Computed values

* Pd₂Si (space group #189), Fe₂P prototype, [0001] tensile loading, all other stresses zero: r²SCAN (remark: past the first instability in r2SCAN) effective elastic modulus of the slowest sound wave at tensile strain ε = 12.5% 11.5 GPa, effective elastic modulus of the slowest sound wave at tensile strain ε = 15% 6.1 GPa, effective elastic modulus of the slowest sound wave at tensile strain ε = 22.5% -6.9 GPa, effective elastic modulus of the slowest sound wave at tensile strain ε = 35% -27.6 GPa
* BN (space group #186), hexagonal wurtzite, tensile loading parallel to [0001], cell otherwise free to deform: r²SCAN effective elastic modulus of the slowest sound wave at tensile strain ε = 7.5% 209.8 GPa